DFT-r2SCAN gives Ti at the Σ3 (111)[1-10] symmetric tilt grain boundary in fcc Ir (substituting for Ir 2.2 Å from the boundary plane, one solute atom per 0.77 nm²) (remark: this method missed its lab check) an impurity segregation energy with respect to the substitutional position in bulk Ir (negative = attractive) of -0.14 eV.